compound  symmetry  case  functional  remark  result
gaseous In(SiH3)2  -  name: bis(silyl)indium  binary-encounter-Bethe (BEB) theory on Hartree-Fock orbitals with an ωB97M-V threshold  not checked against measurements  total electron-impact ionization cross section at 8 eV 0.291 Å²; total electron-impact ionization cross section at 10 eV 0.988 Å²; total electron-impact ionization cross section at 12 eV 1.85 Å²; total electron-impact ionization cross section at 15 eV 3.83 Å²; total electron-impact ionization cross section at 20 eV 7.10 Å²; total electron-impact ionization cross section at 30 eV 11.1 Å²
HfO2/SiO2 on Si(001) (model 2)  -  O atom (bonded to 2 Si at 1.63 to 1.67 Å with an angle of 130°; 3.3 Å from the defect's centre; 1.1 Å into the amorphous SiO2 from the Si/SiO2 interface at the channel's lower face) at a Si dangling bond (backed by three Si) (charge 0; spin moment 1 μB; 0.6 Å into the Si from the Si/SiO2 interface at the channel's lower face) in a stack  PBEsol ΔSCF on HSE06 geometries  atoms' shifts narrowly missed their lab check; one small model of the interface; the mean of any spin-split line  core-level O 1s binding-energy shift (relative to the same atom without the defect) -0.05 eV
pristine Ru(0001)  -  recoil ejection of Ru from the surface, kick along the outward normal to the Ru atom, which has 9 Ru-Ru bonds to the surface and is outermost, 0.76 nm² cell at 0 K, one trajectory after a recoil of 8.643 eV  r²SCAN molecular dynamics  -  kinetic energy of the Ru along the normal (at 137.6 fs) 1.07 eV; kinetic energy of the Ru along the normal (at 173.6 fs) 0.77 eV; kinetic energy of the Ru along the normal (at 215.6 fs) 0.62 eV
amorphous As2Se3 network  -  reaction As-As + H2O → As-OH + H-As of one molecule with one As-As bond, at one 2.52 Å bond picked for a low transition state, with the attacked As bonded to 2 Se and 1 As, and the leaving As to 2 Se and 1 As at angles of 86° and 96° to the bond  r²SCAN on r²SCAN+rVV10 geometries  the same calculation in r2SCAN+rVV10 missed its lab check on reaction energies; a learned potential made the glass; other bonds change too; includes a lasting rearrangement of the glass  reaction energy (from the free gas and the empty glass, negative if favourable) 0.76 eV
monoclinic HfO2  P21/c  Pb_Hf defect, net spin 1 μB at charge -1 and 0 μB at charge -2  HSE  one charge is never the lowest (negative U); such values missed their lab check  relaxation energy (charge -1, from the geometry of charge -2) 1.01 eV; Huang Rhys factor (charge -1, from the geometry of charge -2) 19; effective phonon energy (charge -1, along the -1/-2 configuration coordinate) 47 meV; relaxation energy (charge -2, from the geometry of charge -1) 1.06 eV; Huang Rhys factor (charge -2, from the geometry of charge -1) 20; effective phonon energy (charge -2, along the -1/-2 configuration coordinate) 46 meV
pristine W(110)  -  inhibitor layer of acetylacetone (enol) (bound by Hacac → C5H7O2* + ½ H2), 1.48 nm² cell, 0.7 molecules per nm²  r²SCAN+rVV10  this form may be reached only by further steps  mean length of the C-W bonds to the surface 2.35 Å; mean length of the O-W bonds to the surface 2.12 Å; mean Bader charge of a molecule's largest adsorbed fragment -1.84 e; change in the cell's dipole moment from the uninhibited surface (positive if its positive end points outward) 0.47 e Å
an isolated pair of neutral Li and V atoms  -  lowest electronic state found, relative to the separate atoms  scalar-relativistic CCSD(T)  not checked against measurements; less sure, as one determinant describes the pair poorly  interaction energy (1.6 Å apart) 1.634 eV; interaction energy (1.8 Å apart) 0.368 eV; interaction energy (2 Å apart) -0.352 eV; interaction energy (2.2 Å apart) -0.732 eV
Ca-doped wurtzite ZnO with Ca on 25% of cation sites  -  (0001) film at -3% biaxial strain, one quasi-random Zn36Ca12O48 cell, single domain  DFT-LDA  the same calculation in r2SCAN+rVV10 missed its lab check  piezoelectric constant d33,f of a clamped film (along its normal) 6.00 pm/V